First-principles data

the gas-phase ion-pair formation e⁻ + Si(NHMe) → Si⁻ + NHMe⁺ (rearranged) + e⁻ was studied in PBE0-D3(BJ)//ωB97X-D3(BJ) (remark: not checked against measurements), where its thermochemical threshold energy at 0 K equals 8.76 eV. Within B2GP-PLYP-D3(BJ)//ωB97X-D3(BJ), the gas-phase ion-pair formation e⁻ + GaMe(NHtBu) → Ga(NHtBu)⁺ + CH3⁻ + e⁻ (remark: not checked against measurements) is found to have a thermochemical threshold energy at 0 K of 8.83 eV. the gas-phase ion-pair formation e⁻ + SbOF2 → SbF2⁺ + O⁻ + e⁻ was studied in ωB97M-V//ωB97X-D3(BJ) (remark: not checked against measurements), where its thermochemical threshold energy at 0 K equals 10.35 eV. Within ωB97M-V//ωB97X-D3(BJ), the gas-phase dissociative ionization e⁻ + SiHClI → SiHCl + I⁺ + 2 e⁻ (remark: not checked against measurements) is found to have a thermochemical threshold energy at 0 K of 12.03 eV. Within r²SCAN-D4//ωB97X-D3(BJ), the gas-phase dissociative electron attachment e⁻ + Zr(OMe)4(OH2) → Zr(OMe)3(OH2)⁻ + OCH3 (remark: not checked against measurements) is found to have a thermochemical threshold energy at 0 K of 4.42 eV. dissociative ionization of gaseous Cu(CO)3 to Cu(CO)2⁺ + CO + 2e⁻ by electron impact was studied in CCSD(T)//ωB97X-D3(BJ) (remark: not checked against measurements), where its thermochemical threshold energy at 0 K equals 6.70 eV. the AlH(SH) + H⁻ channel of DEA to gaseous AlH2(SH) was studied in ωB97M-V//ωB97X-D3(BJ) (remark: not checked against measurements), where its thermochemical threshold energy at 0 K equals 2.85 eV. the gas-phase dissociative ionization e⁻ + Sn(OH)(OiPr) → Sn(OH)⁺ + OiPr + 2 e⁻ was studied in B2GP-PLYP-D3(BJ)//ωB97X-D3(BJ) (remark: not checked against measurements), where its thermochemical threshold energy at 0 K equals 10.34 eV. Within B2GP-PLYP-D3(BJ)//ωB97X-D3(BJ), dissociative ionization of gaseous CHClBr2 into CHClBr + Br⁺ + 2 e⁻ by electron impact (remark: this method's mean absolute error is over its lab check's limit) is found to have a thermochemical threshold energy at 0 K of 14.14 eV. the gas-phase ion-pair formation e⁻ + CoHCl → CoH⁺ + Cl⁻ + e⁻ was studied in r²SCAN-D4//ωB97X-D3(BJ) (remark: not checked against measurements), where its thermochemical threshold energy at 0 K equals 8.58 eV. Within PBE0-D3(BJ)//ωB97X-D3(BJ), dissociative ionization of gaseous SnCl2(C2H4) to SnCl2⁺ + C2H4 + 2e⁻ by electron impact (remark: not checked against measurements) is found to have a thermochemical threshold energy at 0 K of 10.23 eV. Within PBE0-D3(BJ)//ωB97X-D3(BJ), the gas-phase dissociative ionization e⁻ + Ni(MeCp)H → NiH + MeCp⁺ + 2 e⁻ (remark: not checked against measurements; a ground state's spin is unsure) is found to have a thermochemical threshold energy at 0 K of 10.65 eV. Within PBE0-D3(BJ)//ωB97X-D3(BJ), the gas-phase dissociative ionization e⁻ + MoCl(PMe3)2 → MoCl(PMe3)⁺ + PMe3 + 2 e⁻ (remark: not checked against measurements) is found to have a thermochemical threshold energy at 0 K of 7.41 eV. Within r²SCAN-D4//ωB97X-D3(BJ), the gas-phase dissociative electron attachment e⁻ + Al(iPr)Cl → AlCl + iPr⁻ (remark: not checked against measurements) is found to have a thermochemical threshold energy at 0 K of 1.56 eV. Within B2GP-PLYP-D3(BJ)//ωB97X-D3(BJ), the gas-phase dissociative electron attachment e⁻ + CH3CHFCH3 → iPr + F⁻ (parent molecule: 2-fluoropropane) (remark: not checked against measurements) is found to have a thermochemical threshold energy at 0 K of 1.46 eV. Within B2GP-PLYP-D3(BJ)//ωB97X-D3(BJ), the gas-phase dissociative ionization e⁻ + Ga(allyl)Me2 → Ga(allyl)Me⁺ + CH3 + 2 e⁻ (remark: not checked against measurements) is found to have a thermochemical threshold energy at 0 K of 9.02 eV. the gas-phase dissociative ionization e⁻ + ZrOBr → ZrBr + O⁺ + 2 e⁻ was studied in ωB97M-V//ωB97X-D3(BJ) (remark: not checked against measurements; a ground state's spin is unsure), where its thermochemical threshold energy at 0 K equals 21.57 eV. the gas-phase ion-pair formation e⁻ + RuCp(allyl)(CO) → RuCp(CO)⁺ + allyl⁻ + e⁻ was studied in PBE0-D3(BJ)//ωB97X-D3(BJ) (remark: not checked against measurements), where its thermochemical threshold energy at 0 K equals 9.63 eV. Within r²SCAN-D4//ωB97X-D3(BJ), the gas-phase dissociative electron attachment e⁻ + GaBr3(SMe2) → GaBr2(SMe2) + Br⁻ (remark: not checked against measurements) is found to have a thermochemical threshold energy at 0 K of 0.39 eV. Within r²SCAN-D4//ωB97X-D3(BJ), the gas-phase dissociative electron attachment e⁻ + HfF3Cl → HfF2Cl + F⁻ (remark: not checked against measurements) is found to have a thermochemical threshold energy at 0 K of 3.61 eV. the gas-phase dissociative electron attachment e⁻ + SbMe3 → SbMe2 + CH3⁻ was studied in r²SCAN-D4//ωB97X-D3(BJ) (remark: not checked against measurements), where its thermochemical threshold energy at 0 K equals 2.42 eV. the dissociative attachment process e + MoBr(CO)3 → Br + Mo(CO)3⁻ in the gas phase was studied in PBE0-D3(BJ)//ωB97X-D3(BJ) (remark: not checked against measurements), where its thermochemical threshold energy at 0 K equals 1.77 eV. Within B2GP-PLYP-D3(BJ)//ωB97X-D3(BJ), the gas-phase dissociative ionization e⁻ + APTES → CH3CH2OSi(O)(OCH2CH3)CH2CH2CH2NH2 + C2H5⁺ + 2 e⁻ (parent molecule: (3-aminopropyl)triethoxysilane) (remark: not checked against measurements) is found to have a thermochemical threshold energy at 0 K of 11.94 eV. Within B2GP-PLYP-D3(BJ)//ωB97X-D3(BJ), the gas-phase dissociative electron attachment e⁻ + GeF(OH)2 → Ge(OH)2 + F⁻ (remark: not checked against measurements) is found to have a thermochemical threshold energy at 0 K of -0.26 eV. Within CCSD(T)//ωB97X-D3(BJ), the gas-phase dissociative ionization e⁻ + Si(vinyl)Cl3 → SiCl3 + C2H3⁺ + 2 e⁻ (remark: not checked against measurements) is found to have a thermochemical threshold energy at 0 K of 12.95 eV. Within B2GP-PLYP-D3(BJ)//ωB97X-D3(BJ), the dissociative attachment process e + CFBr3 → F + CBr3⁻ in the gas phase (remark: not checked against measurements) is found to have a thermochemical threshold energy at 0 K of 2.06 eV. the gas-phase dissociative electron attachment e⁻ + AlH2(AsH3) → AlH2⁻ + AsH3 was studied in PBE0-D3(BJ)//ωB97X-D3(BJ) (remark: not checked against measurements), where its thermochemical threshold energy at 0 K equals -0.47 eV. dissociative electron capture by Os(OH)4 in the gas phase giving Os(OH)3 + OH⁻ was studied in B2GP-PLYP-D3(BJ)//ωB97X-D3(BJ) (remark: not checked against measurements; a ground state's spin is unsure), where its thermochemical threshold energy at 0 K equals 1.39 eV. Within B2GP-PLYP-D3(BJ)//ωB97X-D3(BJ), the electron-induced heterolysis B(CF3)Cl2 → BCl2⁺ + CF3⁻ in the gas phase (remark: not checked against measurements) is found to have a thermochemical threshold energy at 0 K of 9.85 eV. Within ωB97M-V//ωB97X-D3(BJ), the gas-phase dissociative electron attachment e⁻ + SnCl3(NEtMe) → SnCl3⁻ + NEtMe (remark: not checked against measurements) is found to have a thermochemical threshold energy at 0 K of -1.60 eV. the electron-impact fragmentation of GeF4(OH2) gas into the cation GeF3(OH2)⁺ and the atomic anion F⁻ was studied in PBE0-D3(BJ)//ωB97X-D3(BJ) (remark: not checked against measurements), where its thermochemical threshold energy at 0 K equals 9.56 eV. Within r²SCAN-D4//ωB97X-D3(BJ), dissociative ionization of gaseous GaOI into GaO + I⁺ + 2 e⁻ by electron impact (remark: not checked against measurements) is found to have a thermochemical threshold energy at 0 K of 12.95 eV.